Calculations on YAgOSe (space group P4/nmm) with r2SCAN shifted to the HSE06 gap yield a refractive index at long wavelengths of 2.59, an electronic permittivity of 6.70, a refractive index at 589 nm of 2.87, a birefringence at long wavelengths of 0.045, a birefringence at 589 nm of 0.061 and an onset of direct absorption at 1 per μm of 2.05 eV.